PET-OMat-S (machine-learned potential) predicts that trigonal Al5GaN6 (P31m) (-3% uniaxial strain along [0001]) has an energy relative to the unstrained cell of 10.09 meV/atom and a uniaxial stress, positive in tension of -9.476 GPa. PBE+D3(BJ) predicts that HfSnS2Se2 (Pm) (+0.8% biaxial strain in the (100) plane) has a lattice constant a of 5.934 Å, a lattice constant b of 3.698 Å, a lattice constant c of 6.595 Å, a density of 5.959 g/cm³, a mean distance to the nearest neighbour of 2.588 Å and a shortest distance from S to its first shell of neighbours of 2.509 Å.